- aq. reaction producing HCl + SiH(OH)(SiH3)2 from H2O + SiHCl(SiH3)2, undissociated molecules at 1 mol/L in pure water, no explicit solvent: LC-ωPBE-D3(BJ)/SMD//B3LYP-D4 (remark: checked against only a few measurements) Gibbs free energy of reaction at 25 °C 17.7 kJ mol⁻¹
- the aqueous reaction H2O2 + Ge(SiH3)3(OSiH3) → H2O + Ge(SiH3)2(OSiH3)2, undissociated molecules at 1 mol/L in pure water, no explicit solvent: r²SCAN-D4/SMD//B3LYP-D4 (remark: checked against only a few measurements) Gibbs free energy of reaction at 25 °C -428.9 kJ mol⁻¹